Computed values

- gaseous SbH(tBu)2, name: bis(tert-butyl)hydridoantimony: ωB97M-V//ωB97X-D3(BJ) Sb 5p share of the orbital emptied by vertical ionization 62 %, C 2p share of the orbital emptied by vertical ionization 20 %, Sb 5s share of the orbital emptied by vertical ionization 10 %, H 1s share of the orbital emptied by vertical ionization 6 %, root-mean-square radius of the orbital emptied by vertical ionization 2.0 Å